CuAsSe2 (Pna21), (100) surface, 3.8 Å film by DFT-LDA -> ionization energy 5.25 eV
CmCl3 (P63/m) by HSE06 hybrid DFT -> theoretical band gap 5.43 eV
CaTaIr (P4/nmm), (101) surface, 7.5 Å film by vdW-DF-C09 -> theoretical band gap 0.00 eV
Pt<sub>3</sub>Ti, slab model of the (100) surface, thickness ≈ 8 Å, Ir substituted for the outermost Pt by DFT (PBEsol) -> density of states within about 0.2 eV of the Fermi level 0.902 states/eV per atom
Al<sub>4</sub>CuNi<sub>2</sub> (R-3m), (11-20) surface plane, 8.1 Å thick by r2SCAN meta-GGA -> surface energy 1.61 J/m2
monoclinic AlY4Cl5 (C2/m), (010) facet, film thickness 5.6 Å by r2SCAN meta-GGA -> work function 3.01 eV
CuFeNiPd<sub>8</sub> (Cm) by DFT (PBEsol) -> net moment 0.57 μB/atom
Ga<sub>5</sub>PdRh<sub>4</sub> (P4/mmm) by DFT-LDA (remark: doubtful: it includes the strain energy of another functional's geometry) -> energy of formation -0.65 eV/atom
HfMoO<sub>4</sub> (I4<sub>1</sub>/amd), (110) surface plane, 5.3 Å thick by DFT (PBEsol) -> electron affinity 3.25 eV
Al<sub>9</sub>Ga<sub>12</sub>Ge<sub>2</sub>P<sub>19</sub> (P3), long dopant–dopant distance by DFT (PBEsol) (remark: doubtful) -> interaction energy of the pair (negative for attraction) -0.109 eV
Ca<sub>5</sub>Zn<sub>3</sub> (Fmmm), point defect Cu<sub>Zn</sub> (8-fold site), 1 in every 12 substituted by r2SCAN meta-GGA -> density of states within about 0.4 eV of the Fermi level 0.794 states/eV per atom
TiTaNbRu3 (P4mm), (110) surface, 8.6 Å film by PET-MAD-S 1.6 (machine-learned potential) -> surface energy 2.38 J/m2
Bi<sub>5</sub>GePt<sub>3</sub>, slab model of the (10-10) surface, slab thickness of about 11 Å, indexed in the ordered cell, Bi atoms nearest the surface replaced with Sb by DFT-LDA (remark: doubtful) -> density of states within about 0.2 eV of the Fermi level 0.617 states/eV per atom
AlBeLa<sub>3</sub>S<sub>7</sub> (P6<sub>3</sub>), point defect Bi<sub>S</sub> (site 1 of 3), 1 in every 28 substituted by HSE06 hybrid DFT (remark: doubtful: it includes the strain energy of another functional's geometry) -> substitution energy 4.59 eV
Ba<sub>2</sub>PSbSn (P2<sub>1</sub>/m), (100) surface plane, 22.1 Å thick by N12-SX -> electron affinity 2.25 eV
Au<sub>4</sub>BiPd<sub>4</sub> (I4/mmm), (100) surface plane, 8.7 Å thick by r2SCAN meta-GGA -> density of states within about 0.2 eV of the Fermi level 0.467 states/eV per atom
GeNaP (P6<sub>3</sub>mc), (11-20) surface plane, 5.4 Å thick by HISS -> electron affinity 2.77 eV
Mo<sub>2</sub>P<sub>3</sub> (P-6m2), point defect P<sub>i</sub> (q = 0), 35-atom simulation cell, P-rich chemical potentials by DFT (PBEsol) -> defect formation energy 4.25 eV
Ga2SeSTe (Cc) by r2SCAN meta-GGA -> mean distance from Ga to its 4 nearest neighbours 2.437 Å
vacancy-ordered double perovskite Cs2HfBr6 (Fm-3m) by HSE06 hybrid DFT -> energy of formation -1.90 eV/atom; vs experiment: formation enthalpy = -1793 kJ/mol (298 K)
ordered Ca<sub>2</sub>NCl<sub>0.5</sub>I<sub>0.5</sub> (R-3m), (11-20) surface plane, 5.5 Å thick by SOGGA (remark: doubtful: it includes the strain energy of another functional's geometry) -> surface energy 0.90 J/m2
Fe3O4 (Amm2), Ca substituting for Fe (site 1 of 2), 1 in 18 by v2-sregTM -> spin polarisation near the Fermi level -1.10 %, net spin moment of the cell 4.552 μB, largest spin moment on one atom 3.800 μB
Ag<sub>2</sub>FeSc<sub>3</sub> (Cmmm) by DFT (PBEsol) -> energy of formation -0.24 eV/atom
strontium selenite (Pnma), point defect Sb<sub>Se</sub>, x_Sb = 25% by DFT (PBEsol) (remark: doubtful) -> net spin moment of the cell 0.200 μB, largest spin moment on one atom 0.037 μB